First-principles data

La-Zr compound La4Zr (#166), pressure: 2 GPa
functional: PET-MAD-S 1.6 (machine-learned potential)
remark: without LO-TO splitting
highest phonon wavenumber at q = 0 (without LO–TO splitting): 117 cm⁻¹

Sc-Co-Ni-Pt compound Sc3CoNiPt (#139)
functional: PET-OMat-S (machine-learned potential)
heat of formation: -0.70 eV/atom

Be2Ge2BiSb3 (C2)
functional: SCAN
remark: doubtful: the gap is so narrow that the bands may be crossed or inverted
theoretical band gap: 0.02 eV

Li-Ir compound LiIr2 (#227)
functional: HSE06
compression modulus: 188 GPa

Pt4Pd (R-3m)
functional: PET-OMAD-S (machine-learned potential)
volume per atom: 14.9 Å3/atom

indium gallium aluminum phosphide (In2Ga3AlP6) (#156)
functional: HSE06
theoretical band gap: 1.65 eV

hafnium iron sulfide (HfFeS2) (#162)
functional: rSCAN
remark: not the ground state; doubtful: it includes the strain energy of another functional's geometry
energy relative to the composition-weighted average of HfS and FeS in their P63/mmc forms: -119.4 meV per atom

scandium carbide (Sc4C3) (#220)
functional: SevenNet-l3i5 (machine-learned potential)
heat of formation: -0.54 eV/atom

Sn4SSe2Te (#160)
functional: PET-MAD-S 1.6 (machine-learned potential)
compression modulus: 29 GPa

Cu2SbTe (#187)
functional: r2SCAN+SOC
remark: doubtful
mean carrier speed at the Fermi energy: 7.965 10⁵ m/s

rubidium hexachloroplumbate(IV) (Rb2PbCl6) (#164)
functional: PET-OMat-S (machine-learned potential)
remark: without LO-TO splitting
highest phonon wavenumber at q = 0 (without LO–TO splitting): 248 cm⁻¹

GaAlPSb (#115), pressure: 1.5 GPa
functional: PBEsol
theoretical band gap: 0.32 eV